DFT results

Calculations on Pt-site Au in rubidium platinum chloride (Rb₂PtCl₄) (space group P4/mmm, No. 123) (1/4 substitution) with DFT (PBEsol) yield a net spin magnetisation per cell of 0.999 Bohr magnetons and a maximum spin magnetic moment on a single atom of 0.401 Bohr magnetons.

Calculations on a neutral H interstitial in yttrium aluminum oxide (YAlO₃) (space group R32, No. 155) (40-atom host supercell) with DFT (PBEsol) yield a net spin magnetisation per cell of 1 Bohr magnetons and a maximum spin magnetic moment on a single atom of 0.270 Bohr magnetons.